DFT results

DFT (r2SCAN) run on Ge dangling bond (backed by two Si and one Ge) with added H near the interface of SiO2 on relaxed Si0.25Ge0.75(001), within Si0.25Ge0.75, 1.4 Å from interface no. 1 (remark: one site in one model; a lower structure may be missing; the same calculation in HSE06 missed its lab check) finished: binding energy (positive if bound) relative to interstitial H 8.6 Å into the Si0.25Ge0.75 (Fermi level at the VBM of Si0.25Ge0.75) = 2.06 eV, binding energy (positive if bound) relative to interstitial H 8.6 Å into the Si0.25Ge0.75 (Fermi level at mid-gap of Si0.25Ge0.75) = 2.16 eV, binding energy (positive if bound) relative to interstitial H 8.6 Å into the Si0.25Ge0.75 (Fermi level at the CBM of Si0.25Ge0.75) = 1.73 eV
r2SCAN+rVV10//rev-vdW-DF2 run on reaction Al(C2H5)(MeCp)* → Al(MeCp)* + C2H5* on Al/Sc-terminated Al3Sc(111) (remark: the same calculation in rev-vdW-DF2 missed its lab check) finished: activation barrier from the adsorbed reactant = 0.55 eV
DFT (PBEsol) run on OsAl (space group No. 221), Al lattice sites left vacant at random, Al-site fraction 12%, overall site fraction 6.1/100 finished: root-mean-square displacement of the atoms from their lattice sites = 0.16 Å, largest principal strain against the perfect crystal at equal volume (in any cell, uncertain by up to 2 points) = 0.6 %
rev-vdW-DF2 run on the reaction Al(C2H5)2I* → Al(C2H5)2* + I* on Al-terminated Al3Ta(110) (remark: this method puts whole depositions too far uphill) finished: reaction energy (each species adsorbed separately) = 0.31 eV
scalar-relativistic r2SCAN run on isolated neutral Si–I atom pair, lowest-energy electronic solution found, vs. two non-interacting atoms (remark: not checked against measurements) finished: interaction energy (2 Å apart) = -1.277 eV, interaction energy (2.2 Å apart) = -2.889 eV
DFT (PBEsol) run on Ru (space group P63/mmc), randomly placed interstitial H atoms, 3.1 per 100 lattice sites finished: density of states at the Fermi level = 0.88 states/(eV atom)
hybrid DFT (HSE06) run on beta-Si3N4 (space group P63/m), As on Si's site, charge 0, spin 1/2, about Cs symmetry, nucleus: N with 2 Si at 1.68 to 1.71 Å and 1 As at 1.93 Å, 1.93 Å from the atom with the most spin, mean of 2 alike (remark: this charge is never the stable one) finished: principal ¹⁴N hyperfine value (smallest in size) = 80.9 MHz, principal ¹⁴N hyperfine value (middle in size) = 81.0 MHz, principal ¹⁴N hyperfine value (largest in size) = 114 MHz, core-polarization part of the isotropic ¹⁴N hyperfine coupling = -9.49 MHz
ωB97M-V//PBE0-D3(BJ) run on the gas-phase reaction Al(C2H5)I2 → AlI2 + C2H5 (remark: not checked against measurements) finished: reaction enthalpy at 298 K = 317.4 kJ/mol
PBEsol + Boltzmann transport with a constant relaxation time run on LaRuSi2 (space group P21/m), r2SCAN structure, axes b < a < c (remark: the same calculation in r2SCAN missed its lab check on Hall coefficients for a constant mean free path; a component's sign depends on the scattering that is assumed) finished: ordinary weak-field Hall coefficient at 295 K (negative if electron-like) (averaged over directions) = 1.37 ×10⁻¹⁰ m³/C
rev-vdW-DF2 run on HCl adsorbed on TiN(111), with a full layer of O in the places of the next N, and H on one O in three, coverage 1.08 per nm², intact (remark: not checked against measurements; an idealized termination) finished: adsorption energy (negative if bound) = -0.53 eV
scalar-relativistic PBE0 run on isolated neutral Si–P atom pair, lowest-energy electronic solution found, vs. two non-interacting atoms (remark: not checked against measurements) finished: interaction energy (1.5 Å apart) = 2.809 eV, interaction energy (1.6 Å apart) = -0.207 eV, interaction energy (1.8 Å apart) = -3.031 eV
detailed balance with unit sticking on rev-vdW-DF2 run on C2H6/PtSi(011), Si-terminated, axes b < a < c (remark: this method missed its lab check on binding energies) finished: log10 of the desorption rate constant in s⁻¹ (200 °C) = 11.7, log10 of the desorption rate constant in s⁻¹ (300 °C) = 12.0, log10 of the desorption rate constant in s⁻¹ (400 °C) = 12.1
r2SCAN ΔSCF on r2SCAN+rVV10 geometries run on Si(111), with one Cl on each top Si atom, surface Si atom (bonded to 3 Si, and to C of the adsorbate; 2.0 Å below the adsorbate-free surface's top heavy atom) beside reacted InMe3 (split into C2H6ClIn (with Cl from the slab, with no bond to the surface) and CH3 (on Si)), coverage 0.87 per nm² (remark: its lab check passed, but had no case like this; other products may be lower) finished: core-level Si 2p3/2 binding energy (from the vacuum level of the adsorbate-free surface, calibrated to one measured line) = 105.09 eV, core-level Si 2p3/2 binding-energy shift (relative to the substrate's own line) = 0.03 eV, initial-state part of the Si 2p3/2 shift (relative to the substrate's own line) = -0.23 eV, final-state (screening) part of the Si 2p3/2 shift (relative to the substrate's own line) = 0.26 eV
HSE06 on r2SCAN geometries run on amorphous In-Zn oxide (In:Zn = 2:1), O atom (bonded to 3 In and 1 Zn at 1.91 to 2.27 Å), defect-free, quenched sample 2 (remark: such values missed their lab check; a learned potential made the glass) finished: quadrupole coupling C_Q of ¹⁷O = -1.83 MHz
TASK on r2SCAN geometries run on heavily silicon-doped GaAs (F-43m, 1.4×10²¹ dopant atoms/cm³ on 6.25% of the gallium sites), neutral dopants arranged periodically, fixed undoped r2SCAN cell, without spin-orbit interaction (remark: not checked against measurements) finished: shift of the valence band edge on doping (aligned at the host's cores) = -0.110 eV, spectral weight kept by the valence band edge = 98 %, share of the valence band edge on Si = 0.7 %, shift of the conduction band edge on doping (aligned at the host's cores) = -0.167 eV, spectral weight kept by the conduction band edge = 96 %, share of the conduction band edge on Si = 4.5 %
r2SCAN-D4//ωB97X-D3(BJ) run on gas-phase dissociative ionization e⁻ + InMe3 → InMe2 + CH3⁺ + 2 e⁻ (remark: not checked against measurements) finished: thermochemical threshold energy at 0 K = 12.57 eV
HSE06 on r2SCAN+rVV10 geometries run on polar orthorhombic (Pca21) Hf0.5Zr0.5O2 with Mg on 3.12% of the cation sites and compensating vacancies on 1.56% of the O sites, (001) film at -1% biaxial strain, one quasi-random Zr16Hf15MgO63 cell (remark: not checked against measurements) finished: calculated band gap (counting any defect levels) = 5.28 eV
HSE06 on r2SCAN geometries run on amorphous In-Ga-Zn oxide (In:Ga:Zn = 4:2:3), O atom (bonded to 4 In; 2.49 Å from the defect) at an O vacancy holding one H (charge -1; as H on metal; the missing O was bonded to 3 In; nearest metals In at 1.4 Å, In at 2.1 Å, In at 2.3 Å, Zn at 2.9 Å and Zn at 3.3 Å) (remark: such values missed their lab check; a learned potential made the glass; it may ionize in a larger cell; metals trap two of the electrons, and in HSE06 such forms are almost never as stable as charge +1) finished: quadrupole coupling C_Q of ¹⁷O = 2.55 MHz
r2SCAN+rVV10 run on a 3-layer stack of α-In2Se3 (fourfold side down) in AbBcA BaAcB AbBcA stacking, sites lettered from the bottom, anions in capitals (remark: not checked against measurements) finished: magnitude of the electrostatic potential step across a lone α-In2Se3 layer on this lattice = 1.364 V
a collision-limit estimate on ωB97M(2)//PBE0-D3(BJ) with Lindemann falloff run on gas-phase reaction AlCpCl2 → AlCpCl + Cl (remark: not checked against measurements) finished: log10 of an upper bound on the rate constant in s⁻¹ (300 °C, in 100 Pa of N2) = -26.3
r2SCAN ΔSCF run on amorphous In-Ga-Zn-O (In:Ga:Zn = 3:1:2), O atom (neighbours Ga at 1.87 Å (which has 4 O), In at 2.21 Å (5 O), In at 2.34 Å (5 O), In at 2.52 Å (6 O); 2.53 Å from the defect) at an O vacancy holding one H (charge +1; as H on metal; the missing O was bonded to 2 In, 1 Ga and 1 Zn; nearest metals Zn at 2.0 Å, In at 2.1 Å, Ga at 2.3 Å, In at 2.5 Å and Zn at 3.2 Å) (remark: not checked against measurements; a learned potential made the glass; without the cell's charged background, about 0.2 eV higher per unit of positive charge) finished: core-level O 1s binding-energy shift (relative to its element's mean in the defect-free film) = 0.40 eV
HSE06 ΔSCF on r2SCAN+rVV10 geometries run on dried amorphous SiO2, with strained, exposed Si and 1.4 free OH per nm², C atom (in C5HF6O2; bonded to H and 2 C) of reacted hexafluoroacetylacetone (enol) (split into C5HF6O2 (on Si) and H (on O)), coverage 0.69 per nm² (remark: its lab check passed, but had no case like this; one small patch, and a learned potential made the glass; the surface is metastable, as it has a lower form; other products may be lower) finished: core-level C 1s binding energy (from the vacuum level of the adsorbate-free surface, calibrated to one measured line) = 291.30 eV
DFT (r2SCAN) run on low-density amorphous structure of InGaZnO4 at 5.24 grams per cubic centimetre, Zn atom (bonded to 3 O at 1.86 to 1.91 Å), pristine, quenched model 8 (remark: such values missed their lab check; a learned potential made the glass) finished: quadrupole coupling C_Q of ⁶⁷Zn = 54.2 MHz, field-gradient asymmetry η = 0.18
PBE0-D3(BJ)//ωB97X-D3(BJ) run on dissociative electron attachment to gas-phase Si2H4 yielding Si2H3⁻ + H, parent molecule: disilene (remark: not checked against measurements) finished: thermochemical threshold energy at 0 K = 1.12 eV